DFT results

Calculations on one Xe atom in hydrogen-free a-SiOC containing 9 at.% carbon (Si42C10O64 cell) (at one cell's lowest site, centred 3.45 Å from the nearest atom of the undisturbed glass, closest contact Xe to O 3.46 Å, at rest) with r2SCAN+rVV10 (remark: the glass is a bond-switching model) yield a Bader effective charge of xenon of 0.04 e, a Δr_max of the host atoms of 0.12 Å and a glass-network distortion energy ΔE_dist of 0.00 eV. Calculations on one Xe atom in SiOCN (amorphous, 11 at% H, model formula Si40O40N18C10H14) (at one cell's bottleneck, in a ring of 9 Si, 6 N and 3 O atoms, centred 1.75 Å from the nearest atom of the undisturbed glass, closest contact Xe to H 2.48 Å, at the transition state) with r2SCAN+rVV10 (remark: the glass is a bond-switching model) yield a Bader effective charge of xenon of 0.03 e, a Δr_max of the host atoms of 1.00 Å and a glass-network distortion energy ΔE_dist of 0.94 eV. With r2SCAN+rVV10, we obtain for one Xe atom in amorphous SiO2 with one OH group to six Si (modelled as Si36O75H6) (at one cell's bottleneck, in a ring of 10 Si and 10 O atoms, centred 2.01 Å from the nearest atom of the undisturbed glass, closest contact Xe to O 2.88 Å, at the transition state) (remark: the glass is a bond-switching model) a Bader effective charge of xenon of 0.06 e, a Δr_max of the host atoms of 2.36 Å and a glass-network distortion energy ΔE_dist of 1.25 eV. Calculations on one Xe atom in phosphosilicate glass with one P to eight Si (modelled as Si32P4O74) (at one cell's bottleneck, in a ring of 8 Si and 8 O atoms, centred 1.81 Å from the nearest atom of the undisturbed glass, closest contact Xe to O 2.74 Å, at the transition state) with r2SCAN+rVV10 (remark: the glass is a bond-switching model) yield a Bader effective charge of xenon of 0.06 e, a Δr_max of the host atoms of 1.12 Å and a glass-network distortion energy ΔE_dist of 1.65 eV. With r2SCAN on r2SCAN+rVV10 geometries, we obtain for a Xe atom (bonded to Ta of the surface) of reacted XeF2 (split into Xe (on Ta) and 2 × F (on Ta)) on clean c-TaN(100) with a distorted structure (coverage 0.65 per nm²) (remark: the thin slab distorts; the surface is metastable, as it has a lower form; other products may be lower) a net Bader charge of the xenon atom in the ground state of 0.05 e, a Xe Bader charge (core-hole state, incl. hole charge) of 0.81 e and a Bader electrons gained by the adsorbate upon core-hole creation (overestimates the charge transfer) of 0.31. With r2SCAN+rVV10, we obtain for one Xe atom in methyl-terminated OSG (SiCOH) with Me/Si ≈ 0.67 (Si27C18O45H54 cell) (at one cell's lowest site, centred 3.21 Å from the nearest atom of the undisturbed glass, closest contact Xe to H 3.30 Å, at rest) (remark: the glass is a bond-switching model) a Bader effective charge of xenon of 0.02 e, a Δr_max of the host atoms of 0.12 Å and a glass-network distortion energy ΔE_dist of 0.01 eV. Calculations on one Xe atom in amorphous SiO2 (at one cell's lowest site, centred 3.07 Å from the nearest atom of the undisturbed glass, closest contact Xe to O 3.18 Å, at rest) with r2SCAN+rVV10 (remark: a learned potential made the glass) yield a Bader effective charge of xenon of 0.05 e, a Δr_max of the host atoms of 0.13 Å and a glass-network distortion energy ΔE_dist of 0.08 eV. With r2SCAN+rVV10, we obtain for one Xe atom in carbon-doped oxide (SiCOH) with one CH3 for every three Si (amorphous Si30C10O55H30 model) (at one cell's bottleneck, centred 2.05 Å from the nearest atom of the undisturbed glass, closest contact Xe to H 2.82 Å, at the transition state) (remark: the glass is a bond-switching model) a Bader effective charge of xenon of 0.05 e, a Δr_max of the host atoms of 1.96 Å and a glass-network distortion energy ΔE_dist of 0.46 eV.